Relaxed structures from a DFT study of V at the Σ11 (332)[1-10] symmetric tilt grain boundary in bcc Mo

They can include metastable forms and reference structures, such as a clean host or a free molecule. Learned potentials proposed many of the starting structures, and made any amorphous part.

A periodic cell (Mo151V), relaxed in r2SCAN with the first 24 atoms held:
152
Lattice="8.9117 5.225 0 -8.9117 5.225 0 0 0 25.9668" pbc="T T T"
Mo 0 1.098 0.653
Mo -4.456 6.323 0.653
Mo 0 6.323 0.653
Mo 4.456 6.323 0.653
Mo -6.684 4.911 0.96
Mo -2.228 4.911 0.96
Mo 2.228 4.911 0.96
Mo 6.684 4.911 0.96
Mo -4.456 3.46 1.868
Mo 0 3.46 1.868
Mo 4.456 3.46 1.868
Mo 0 8.685 1.868
Mo 0 0.848 24.099
Mo -4.456 6.073 24.099
Mo 0 6.073 24.099
Mo 4.456 6.073 24.099
Mo -2.228 2.299 25.007
Mo 2.228 2.299 25.007
Mo -2.228 7.524 25.007
Mo 2.228 7.524 25.007
Mo -4.456 3.711 25.314
Mo 0 3.711 25.314
Mo 4.456 3.711 25.314
Mo 0 8.936 25.314
Mo -2.228 2.033 2.455
Mo 2.228 2.033 2.456
Mo -2.228 7.258 2.456
Mo 2.227 7.258 2.456
Mo 0 0.59 3.15
Mo -4.456 5.814 3.15
Mo 0.001 5.814 3.15
Mo 4.457 5.814 3.15
Mo -6.683 4.407 3.786
Mo -2.228 4.407 3.786
Mo 2.228 4.407 3.786
Mo 6.684 4.407 3.785
Mo -4.455 2.976 4.495
Mo 0 2.976 4.495
Mo 4.457 2.977 4.495
Mo 0 8.201 4.495
Mo -2.225 1.554 5.144
Mo 2.23 1.554 5.143
Mo -2.225 6.779 5.143
Mo 2.232 6.779 5.143
Mo 0.002 0.125 5.821
Mo 4.458 5.35 5.822
Mo -4.455 5.35 5.821
Mo 0.003 5.35 5.822
Mo -6.68 3.925 6.494
Mo -2.224 3.926 6.494
Mo 2.231 3.925 6.494
Mo 6.687 3.926 6.496
Mo 0.005 2.502 7.168
Mo -4.452 7.725 7.165
Mo 0.006 7.725 7.165
Mo 4.461 7.727 7.168
Mo -6.68 6.297 7.845
Mo -2.224 6.299 7.839
Mo 2.232 6.297 7.845
Mo 6.688 6.299 7.843
Mo -4.451 4.875 8.493
Mo 0.008 4.874 8.493
Mo 4.462 4.875 8.491
Mo 0.006 10.099 8.491
Mo 2.236 3.445 9.203
Mo -2.221 3.451 9.204
Mo -2.222 8.67 9.198
Mo 2.233 8.67 9.203
Mo 0.005 2.037 9.838
Mo -4.442 7.261 9.837
Mo -0.002 7.261 9.836
Mo 4.463 7.262 9.838
Mo -6.677 5.819 10.532
Mo -2.22 5.826 10.534
Mo 2.236 5.819 10.532
Mo 6.691 5.811 10.531
Mo -4.449 4.4 11.123
Mo 0.009 4.4 11.123
Mo 4.478 4.388 11.12
Mo -0.007 9.613 11.12
Mo -2.224 2.944 12.011
Mo 2.239 2.94 12.005
V -2.224 8.153 11.978
Mo 2.225 8.165 12.004
Mo 0.004 1.528 12.334
Mo -4.436 6.763 12.336
Mo -0.007 6.763 12.335
Mo 4.463 6.753 12.334
Mo -4.465 4.114 13.635
Mo 0.003 4.114 13.635
Mo 4.462 4.112 13.626
Mo -0.012 9.337 13.626
Mo -6.686 5.528 13.927
Mo -2.229 5.521 13.913
Mo 2.228 5.528 13.927
Mo 6.683 5.521 13.918
Mo -0.003 1.748 14.857
Mo -4.46 6.971 14.859
Mo -0.004 6.971 14.858
Mo 4.452 6.973 14.857
Mo -2.231 3.179 15.427
Mo 2.228 3.18 15.432
Mo -2.23 8.404 15.428
Mo 2.223 8.405 15.432
Mo -4.457 4.627 16.129
Mo -0.002 4.626 16.129
Mo 4.455 4.626 16.127
Mo -0.003 9.85 16.127
Mo -6.689 6.036 16.766
Mo -2.232 6.036 16.764
Mo 2.226 6.036 16.766
Mo 6.68 6.036 16.764
Mo -0.001 2.243 17.474
Mo -4.457 7.468 17.474
Mo -0.001 7.468 17.474
Mo 4.455 7.468 17.474
Mo -2.23 3.667 18.122
Mo 2.226 3.666 18.121
Mo -2.231 8.891 18.12
Mo 2.225 8.892 18.121
Mo -4.457 5.097 18.799
Mo -0.002 5.097 18.799
Mo 4.455 5.097 18.799
Mo -0.002 10.322 18.799
Mo -6.685 6.523 19.473
Mo -2.23 6.524 19.473
Mo 2.226 6.524 19.473
Mo 6.682 6.524 19.473
Mo -4.458 2.726 20.146
Mo -0.001 2.725 20.146
Mo 4.454 2.726 20.146
Mo -0.002 7.951 20.146
Mo -6.685 4.155 20.822
Mo -2.229 4.155 20.823
Mo 2.227 4.155 20.822
Mo 6.683 4.155 20.823
Mo -0.002 0.355 21.473
Mo -4.458 5.579 21.472
Mo -0.002 5.579 21.473
Mo 4.454 5.58 21.473
Mo -2.228 1.786 22.18
Mo 2.228 1.786 22.181
Mo -2.228 7.011 22.181
Mo 2.228 7.011 22.181
Mo -4.457 3.196 22.817
Mo -0.002 3.196 22.817
Mo 4.454 3.196 22.817
Mo -0.001 8.421 22.817
Mo -6.685 4.642 23.512
Mo -2.229 4.642 23.512
Mo 2.227 4.642 23.512
Mo 6.683 4.642 23.513

A slab (Mo151V), relaxed in r2SCAN with the first 24 atoms held:
152
Lattice="8.9117 5.225 0 -8.9117 5.225 0 0 0 37.54" pbc="T T F"
Mo -0.002 0.821 16.909
Mo -4.458 6.046 16.909
Mo -0.002 6.046 16.909
Mo 4.454 6.046 16.909
Mo -2.23 2.281 17.808
Mo 2.226 2.281 17.808
Mo -2.23 7.506 17.808
Mo 2.226 7.506 17.808
Mo -4.458 3.699 18.123
Mo -0.002 3.699 18.123
Mo 4.454 3.699 18.123
Mo -0.002 8.924 18.123
Mo -0.002 1.111 19.419
Mo -4.458 6.336 19.419
Mo -0.002 6.336 19.419
Mo 4.454 6.336 19.419
Mo -6.686 4.928 19.713
Mo -2.23 4.928 19.713
Mo 2.226 4.928 19.713
Mo 6.682 4.928 19.713
Mo -4.458 3.476 20.641
Mo -0.002 3.476 20.641
Mo 4.454 3.476 20.641
Mo -0.002 8.701 20.641
Mo -4.458 4.199 6.487
Mo -0.002 4.199 6.487
Mo 4.454 4.199 6.487
Mo -0.002 9.424 6.487
Mo -6.687 5.54 7.046
Mo -2.231 5.54 7.046
Mo 2.225 5.54 7.046
Mo 6.681 5.54 7.046
Mo -0.002 1.807 7.62
Mo -4.458 7.032 7.62
Mo -0.002 7.032 7.62
Mo 4.454 7.032 7.62
Mo -2.228 3.154 8.18
Mo 2.228 3.154 8.18
Mo -2.228 8.379 8.18
Mo 2.228 8.379 8.18
Mo -4.457 4.621 8.91
Mo -0.001 4.621 8.91
Mo 4.455 4.621 8.91
Mo -0.001 9.846 8.91
Mo -6.685 6.01 9.569
Mo -2.229 6.01 9.569
Mo 2.226 6.01 9.569
Mo 6.682 6.01 9.569
Mo 0 2.243 10.252
Mo -4.456 7.468 10.252
Mo 0 7.468 10.252
Mo 4.455 7.468 10.252
Mo -2.231 3.654 10.927
Mo 2.225 3.654 10.927
Mo -2.231 8.879 10.927
Mo 2.225 8.879 10.927
Mo -4.457 5.084 11.63
Mo -0.001 5.083 11.63
Mo 4.455 5.084 11.63
Mo -0.001 10.309 11.63
Mo -6.686 6.515 12.287
Mo -2.231 6.515 12.287
Mo 2.225 6.515 12.287
Mo 6.681 6.515 12.287
Mo -4.459 2.719 12.956
Mo -0.003 2.719 12.956
Mo 4.453 2.719 12.956
Mo -0.003 7.944 12.956
Mo -6.686 4.138 13.64
Mo -2.23 4.138 13.64
Mo 2.226 4.138 13.64
Mo 6.682 4.138 13.64
Mo -0.003 0.335 14.276
Mo -4.459 5.56 14.276
Mo -0.003 5.56 14.276
Mo 4.453 5.56 14.276
Mo -2.23 1.765 14.979
Mo 2.225 1.765 14.979
Mo -2.23 6.99 14.979
Mo 2.225 6.99 14.979
Mo -4.459 3.173 15.62
Mo -0.003 3.173 15.62
Mo 4.453 3.173 15.62
Mo -0.003 8.398 15.62
Mo -6.687 4.621 16.31
Mo -2.231 4.621 16.31
Mo 2.225 4.621 16.31
Mo 6.681 4.621 16.31
Mo -2.231 2.046 21.228
Mo 2.225 2.046 21.229
Mo -2.231 7.271 21.228
Mo 2.225 7.271 21.228
Mo -0.003 0.599 21.921
Mo -4.459 5.823 21.921
Mo -0.004 5.824 21.922
Mo 4.452 5.823 21.921
Mo -6.687 4.416 22.56
Mo -2.23 4.416 22.56
Mo 2.225 4.415 22.561
Mo 6.681 4.415 22.561
Mo -4.459 2.985 23.266
Mo -0.003 2.986 23.265
Mo 4.453 2.986 23.266
Mo -0.004 8.211 23.264
Mo -2.231 1.565 23.898
Mo 2.228 1.565 23.9
Mo -2.233 6.79 23.9
Mo 2.227 6.79 23.898
Mo -0.002 0.145 24.584
Mo -4.459 5.372 24.584
Mo -0.004 5.37 24.584
Mo 4.453 5.365 24.584
Mo -6.688 3.941 25.251
Mo -2.229 3.942 25.252
Mo 2.227 3.94 25.251
Mo 6.679 3.94 25.251
Mo -0.001 2.507 25.908
Mo -4.457 7.728 25.931
Mo -0.002 7.732 25.908
Mo 4.455 7.737 25.911
Mo -6.676 6.309 26.617
Mo -2.242 6.309 26.617
Mo 2.226 6.305 26.61
Mo 6.681 6.305 26.609
Mo -4.457 4.9 27.284
Mo 0.003 4.892 27.286
Mo 4.455 4.88 27.287
Mo -0.005 10.116 27.286
Mo -2.229 3.438 27.966
Mo 2.234 3.431 27.963
Mo -2.238 8.657 27.964
Mo 2.226 8.662 27.966
Mo 0 2.048 28.624
V -4.457 7.272 28.639
Mo -0.003 7.273 28.624
Mo 4.454 7.271 28.623
Mo -6.665 5.822 29.338
Mo -2.249 5.822 29.337
Mo 2.226 5.808 29.352
Mo 6.684 5.808 29.351
Mo 4.454 4.431 29.894
Mo -4.458 4.465 29.894
Mo -0.005 4.462 29.91
Mo 0.001 9.688 29.909
Mo -2.232 2.966 30.488
Mo 2.237 2.971 30.467
Mo -2.243 8.196 30.468
Mo 2.225 8.191 30.487
Mo -0.002 1.624 31.042
Mo -0.005 6.849 31.042
Mo 4.452 6.848 31.037
Mo -4.458 6.858 31.002

A slab (Mo151V), relaxed in r2SCAN with the first 24 atoms held:
152
Lattice="8.9117 5.225 0 -8.9117 5.225 0 0 0 37.54" pbc="T T F"
Mo -0.002 0.821 16.909
Mo -4.458 6.046 16.909
Mo -0.002 6.046 16.909
Mo 4.454 6.046 16.909
Mo -2.23 2.281 17.808
Mo 2.226 2.281 17.808
Mo -2.23 7.506 17.808
Mo 2.226 7.506 17.808
Mo -4.458 3.699 18.123
Mo -0.002 3.699 18.123
Mo 4.454 3.699 18.123
Mo -0.002 8.924 18.123
Mo -0.002 1.111 19.419
Mo -4.458 6.336 19.419
Mo -0.002 6.336 19.419
Mo 4.454 6.336 19.419
Mo -6.686 4.928 19.713
Mo -2.23 4.928 19.713
Mo 2.226 4.928 19.713
Mo 6.682 4.928 19.713
Mo -4.458 3.476 20.641
Mo -0.002 3.476 20.641
Mo 4.454 3.476 20.641
Mo -0.002 8.701 20.641
Mo -4.459 4.19 6.487
Mo -0.003 4.19 6.487
Mo 4.453 4.19 6.487
Mo -0.003 9.415 6.487
Mo -6.687 5.532 7.046
Mo -2.232 5.532 7.046
Mo 2.224 5.532 7.046
Mo 6.68 5.532 7.046
Mo -0.003 1.799 7.62
Mo -4.459 7.024 7.62
Mo -0.003 7.024 7.62
Mo 4.453 7.024 7.62
Mo -2.229 3.146 8.18
Mo 2.227 3.146 8.181
Mo -2.229 8.371 8.18
Mo 2.227 8.371 8.18
Mo -4.458 4.614 8.91
Mo -0.002 4.614 8.91
Mo 4.454 4.614 8.91
Mo -0.002 9.839 8.91
Mo -6.686 6.003 9.57
Mo -2.23 6.003 9.57
Mo 2.226 6.003 9.569
Mo 6.682 6.003 9.569
Mo -0.001 2.237 10.252
Mo -4.457 7.462 10.252
Mo -0.001 7.462 10.252
Mo 4.455 7.462 10.252
Mo -2.231 3.647 10.927
Mo 2.225 3.647 10.927
Mo -2.231 8.872 10.927
Mo 2.225 8.872 10.927
Mo -4.458 5.078 11.63
Mo -0.002 5.078 11.63
Mo 4.454 5.078 11.63
Mo -0.002 10.303 11.63
Mo -6.687 6.51 12.287
Mo -2.231 6.51 12.287
Mo 2.225 6.51 12.287
Mo 6.681 6.51 12.287
Mo -4.459 2.715 12.956
Mo -0.003 2.715 12.956
Mo 4.453 2.715 12.956
Mo -0.003 7.94 12.956
Mo -6.686 4.134 13.64
Mo -2.23 4.134 13.64
Mo 2.225 4.134 13.64
Mo 6.681 4.134 13.64
Mo -0.003 0.332 14.276
Mo -4.459 5.556 14.276
Mo -0.003 5.557 14.276
Mo 4.452 5.557 14.276
Mo -2.231 1.763 14.979
Mo 2.225 1.762 14.979
Mo -2.231 6.987 14.979
Mo 2.225 6.988 14.979
Mo -4.459 3.171 15.62
Mo -0.003 3.171 15.62
Mo 4.452 3.171 15.62
Mo -0.003 8.396 15.62
Mo -6.687 4.619 16.31
Mo -2.231 4.619 16.31
Mo 2.225 4.619 16.31
Mo 6.681 4.619 16.31
Mo -2.231 2.048 21.229
Mo 2.225 2.049 21.227
Mo -2.231 7.274 21.228
Mo 2.225 7.273 21.229
Mo -0.003 0.601 21.921
Mo -4.459 5.826 21.922
Mo -0.003 5.826 21.921
Mo 4.453 5.826 21.921
Mo -6.686 4.42 22.561
Mo -2.23 4.42 22.561
Mo 2.226 4.42 22.562
Mo 6.682 4.42 22.562
Mo -4.459 2.991 23.267
Mo -0.003 2.991 23.265
Mo 4.453 2.991 23.266
Mo -0.002 8.216 23.265
Mo -2.23 1.57 23.899
Mo 2.226 1.571 23.899
Mo -2.229 6.796 23.899
Mo 2.227 6.795 23.9
Mo -0.001 0.152 24.584
Mo -4.458 5.377 24.585
Mo -0.004 5.377 24.584
Mo 4.454 5.375 24.588
Mo 2.223 3.947 25.251
Mo 6.684 3.948 25.252
Mo -6.685 3.951 25.254
Mo -2.23 3.95 25.254
Mo -0.001 2.517 25.911
Mo -4.456 7.739 25.908
Mo 0.001 7.742 25.912
Mo 4.456 7.745 25.912
Mo -6.686 6.315 26.616
Mo -2.229 6.315 26.616
Mo 2.224 6.317 26.608
Mo 6.685 6.316 26.609
Mo -4.455 4.903 27.296
Mo -0.003 4.902 27.29
Mo 4.456 4.898 27.282
Mo 0.004 10.127 27.29
Mo -2.23 3.446 27.975
Mo 2.231 3.453 27.967
Mo -2.232 8.678 27.968
Mo 2.229 8.672 27.975
Mo -0.002 2.056 28.634
Mo -4.456 7.3 28.628
Mo 0.002 7.282 28.634
Mo 4.456 7.265 28.626
Mo 2.237 5.811 29.339
Mo 6.676 5.811 29.34
Mo -6.679 5.821 29.363
Mo -2.231 5.821 29.364
V 4.455 4.46 29.844
Mo -4.456 4.465 29.922
Mo 0 4.469 29.92
Mo -0.001 9.694 29.92
Mo -2.24 2.963 30.492
Mo 2.238 2.997 30.485
Mo -2.241 8.222 30.484
Mo 2.237 8.188 30.492
Mo -0.003 1.636 31.05
Mo 4.454 6.802 31.025
Mo -4.458 6.912 31.041
Mo 0.001 6.86 31.05

A slab (Mo151V), relaxed in r2SCAN with the first 24 atoms held:
152
Lattice="8.9117 5.225 0 -8.9117 5.225 0 0 0 37.54" pbc="T T F"
Mo -0.002 0.821 16.909
Mo -4.458 6.046 16.909
Mo -0.002 6.046 16.909
Mo 4.454 6.046 16.909
Mo -2.23 2.281 17.808
Mo 2.226 2.281 17.808
Mo -2.23 7.506 17.808
Mo 2.226 7.506 17.808
Mo -4.458 3.699 18.123
Mo -0.002 3.699 18.123
Mo 4.454 3.699 18.123
Mo -0.002 8.924 18.123
Mo -0.002 1.111 19.419
Mo -4.458 6.336 19.419
Mo -0.002 6.336 19.419
Mo 4.454 6.336 19.419
Mo -6.686 4.928 19.713
Mo -2.23 4.928 19.713
Mo 2.226 4.928 19.713
Mo 6.682 4.928 19.713
Mo -4.458 3.476 20.641
Mo -0.002 3.476 20.641
Mo 4.454 3.476 20.641
Mo -0.002 8.701 20.641
Mo -4.458 4.199 6.487
Mo -0.002 4.199 6.487
Mo 4.453 4.199 6.487
Mo -0.002 9.424 6.487
Mo -6.687 5.54 7.046
Mo -2.231 5.54 7.046
Mo 2.225 5.54 7.046
Mo 6.681 5.54 7.046
Mo -0.002 1.807 7.62
Mo -4.458 7.032 7.62
Mo -0.002 7.032 7.62
Mo 4.454 7.032 7.62
Mo -2.228 3.154 8.18
Mo 2.228 3.154 8.18
Mo -2.228 8.379 8.18
Mo 2.228 8.379 8.18
Mo -4.457 4.621 8.91
Mo -0.001 4.621 8.91
Mo 4.455 4.621 8.91
Mo -0.001 9.846 8.91
Mo -6.685 6.01 9.569
Mo -2.229 6.01 9.569
Mo 2.226 6.01 9.569
Mo 6.682 6.01 9.569
Mo 0 2.244 10.252
Mo -4.456 7.469 10.252
Mo 0 7.469 10.252
Mo 4.456 7.469 10.252
Mo -2.231 3.654 10.927
Mo 2.225 3.654 10.927
Mo -2.231 8.879 10.927
Mo 2.225 8.879 10.927
Mo -4.457 5.084 11.63
Mo -0.001 5.084 11.63
Mo 4.455 5.084 11.63
Mo -0.001 10.309 11.63
Mo -6.686 6.516 12.287
Mo -2.231 6.516 12.287
Mo 2.225 6.516 12.287
Mo 6.681 6.515 12.287
Mo -4.459 2.72 12.956
Mo -0.003 2.72 12.956
Mo 4.453 2.72 12.956
Mo -0.003 7.944 12.956
Mo -6.686 4.138 13.64
Mo -2.23 4.139 13.64
Mo 2.226 4.138 13.64
Mo 6.682 4.138 13.64
Mo -0.003 0.335 14.276
Mo -4.459 5.56 14.276
Mo -0.003 5.56 14.276
Mo 4.453 5.56 14.276
Mo -2.23 1.765 14.979
Mo 2.225 1.765 14.979
Mo -2.23 6.99 14.979
Mo 2.225 6.99 14.979
Mo -4.459 3.173 15.62
Mo -0.003 3.173 15.62
Mo 4.453 3.173 15.62
Mo -0.003 8.398 15.62
Mo -6.687 4.621 16.31
Mo -2.231 4.621 16.31
Mo 2.225 4.621 16.31
Mo 6.681 4.621 16.31
Mo -2.231 2.045 21.228
Mo 2.224 2.045 21.229
Mo -2.231 7.27 21.225
Mo 2.225 7.27 21.228
Mo -0.003 0.597 21.921
Mo -4.459 5.823 21.922
Mo -0.004 5.823 21.922
Mo 4.452 5.822 21.921
Mo -6.687 4.415 22.561
Mo -2.231 4.415 22.561
Mo 2.226 4.415 22.561
Mo 6.681 4.414 22.562
Mo -4.459 2.984 23.266
Mo -0.004 2.984 23.266
Mo 4.453 2.984 23.266
Mo -0.005 8.209 23.265
Mo -2.231 1.563 23.9
Mo 2.225 1.562 23.899
Mo -2.231 6.786 23.905
Mo 2.226 6.787 23.898
Mo -0.003 0.143 24.585
Mo -4.461 5.367 24.582
Mo -0.001 5.367 24.582
Mo 4.453 5.368 24.585
Mo -6.688 3.937 25.253
Mo -2.231 3.939 25.252
Mo 2.225 3.937 25.253
Mo 6.681 3.942 25.253
Mo -0.001 2.507 25.911
Mo -4.459 7.733 25.91
Mo -0.001 7.733 25.909
Mo 4.454 7.732 25.912
Mo -6.686 6.3 26.615
Mo -2.231 6.301 26.608
Mo 2.225 6.299 26.616
Mo 6.681 6.306 26.615
Mo -4.452 4.894 27.284
Mo -0.006 4.894 27.284
Mo 4.455 4.89 27.293
Mo -0.002 10.115 27.293
Mo 2.229 3.427 27.976
Mo -2.23 3.454 27.972
Mo -2.23 8.654 27.961
Mo 2.222 8.652 27.975
Mo -0.006 2.048 28.628
Mo -4.435 7.254 28.626
Mo -0.024 7.254 28.625
Mo 4.458 7.273 28.628
V -2.23 5.816 29.311
Mo -6.679 5.803 29.36
Mo 2.222 5.803 29.361
Mo 6.683 5.811 29.362
Mo -4.44 4.46 29.907
Mo -0.022 4.46 29.907
Mo 4.454 4.451 29.917
Mo -0.003 9.677 29.917
Mo -2.231 2.999 30.496
Mo 2.228 2.952 30.485
Mo -2.231 8.176 30.479
Mo 2.22 8.177 30.486
Mo -0.008 1.629 31.043
Mo -4.397 6.811 31.036
Mo -0.066 6.811 31.034
Mo 4.456 6.854 31.044
